{"formula": "Pd3Ca2", "sg": "Immm", "xc": "HSE06 hybrid DFT", "calculated band-gap energy [eV]": 0.0}
{"formula": "Mg4SeTe3", "sg": "I-42m", "case": "+1.6% biaxial strain in the (001) plane, other dimensions held", "xc": "DFT-LDA", "calculated band-gap energy [eV]": 2.1}
{"formula": "Zn6S5Se", "sg": "P31m", "xc": "HSE12", "calculated band-gap energy [eV]": 3.6}
{"formula": "CaF2", "sg": "Fm-3m", "case": "started as Immm", "xc": "HSE06 hybrid DFT", "calculated band-gap energy [eV]": 9.3, "measured": "band gap 12.1 eV"}